{"formula": "YSn", "sg": "Cmcm", "xc": "HSE06 hybrid DFT", "formation energy per atom [eV per atom]": -0.88}
{"formula": "RhCo4", "sg": "I4/m, No. 87", "xc": "r2SCAN meta-GGA", "remark": "doubtful: it includes the strain energy of another functional's geometry", "formation energy per atom [eV per atom]": 0.00}
{"formula": "MnCrB4", "sg": "P6/mmm", "case": "2 + 2 superlattice", "xc": "DFT-LDA", "remark": "doubtful", "formation energy per atom [eV per atom]": -0.34}
{"formula": "Ta2CSeTe", "case": "sheet", "xc": "rev-vdW-DF2", "formation energy per atom [eV per atom]": -0.62}
{"formula": "LaYCd6", "sg": "P4/nmm, No. 129", "case": "2/2 superlattice", "xc": "DFT (PBEsol)", "formation energy per atom [eV per atom]": -0.32}
{"formula": "Ti4CrWGa4", "sg": "P4/m", "xc": "BLYP", "remark": "doubtful: it includes the strain energy of another functional's geometry", "formation energy per atom [eV per atom]": -0.18}
{"formula": "ZrPdCuIn", "sg": "P42/mmc, No. 131", "xc": "r2SCAN meta-GGA", "formation energy per atom [eV per atom]": -0.52}
{"formula": "NiAs-type titanium(II) sulfide", "xc": "r2SCAN meta-GGA", "formation energy per atom [eV per atom]": -1.59, "experimental value": "formation enthalpy -65 kcal/mol (298 K)"}
{"formula": "CdHgSeS", "sg": "R-3m, No. 166", "case": "2/2 superlattice", "xc": "PET-OMAD-S (machine-learned potential)", "formation energy per atom [eV per atom]": -0.28}
{"formula": "SnGeO4", "sg": "Cmmm, No. 65", "xc": "WC", "formation energy per atom [eV per atom]": -1.70}
{"formula": "Cr6CuPt", "sg": "Pm-3", "case": "1 + 1 superlattice", "xc": "OFR2", "remark": "doubtful: it includes the strain energy of another functional's geometry", "formation energy per atom [eV per atom]": 0.14}
{"formula": "V3Cr3Sn2", "sg": "R32, No. 155", "case": "1/1 superlattice", "xc": "r2SCAN+rVV10", "formation energy per atom [eV per atom]": 0.10}
{"formula": "ScTiGe", "sg": "P4/nmm", "xc": "rSCAN", "formation energy per atom [eV per atom]": -0.80}
{"formula": "Ca3MgC", "sg": "Pm-3m, No. 221", "xc": "DFT-LDA", "remark": "doubtful: it includes the strain energy of another functional's geometry", "formation energy per atom [eV per atom]": 0.12}
{"formula": "silver aluminum disulfide", "sg": "P3m1, No. 156", "xc": "DFT (PBEsol)", "formation energy per atom [eV per atom]": -0.74}
{"formula": "Ag2CuNiIn4", "sg": "P-6m2, No. 187", "case": "1/1 superlattice", "xc": "WC", "formation energy per atom [eV per atom]": 0.13}
{"formula": "NbPd2", "sg": "Immm, No. 71", "xc": "r2SCAN meta-GGA", "formation energy per atom [eV per atom]": -0.45}
{"formula": "Hf2TaNbSi2", "sg": "Pma2", "case": "1 + 1 superlattice", "xc": "DFT-LDA", "remark": "doubtful: it includes the strain energy of another functional's geometry", "formation energy per atom [eV per atom]": -0.69}
{"formula": "VRh3", "sg": "Pm-3m", "xc": "DFT (PBEsol)", "formation energy per atom [eV per atom]": -0.40}
{"formula": "TiTaMo4", "sg": "F-43m, No. 216", "xc": "TM", "remark": "doubtful: it includes the strain energy of another functional's geometry", "formation energy per atom [eV per atom]": 0.03}
{"formula": "BaSrMg2O8", "sg": "C2, No. 5", "case": "2/2 superlattice", "xc": "r2SCAN meta-GGA", "formation energy per atom [eV per atom]": -1.83}
{"formula": "WIr2Ga", "sg": "P4/mmm, No. 123", "xc": "PET-OMat-S (machine-learned potential)", "formation energy per atom [eV per atom]": -0.37}
{"formula": "TiNi5", "sg": "Cmmm, No. 65", "xc": "DFT (PBEsol)", "formation energy per atom [eV per atom]": -0.32}
{"formula": "AgAl2S3Br", "sg": "Cm", "xc": "MS2", "remark": "doubtful: it includes the strain energy of another functional's geometry", "formation energy per atom [eV per atom]": -0.99}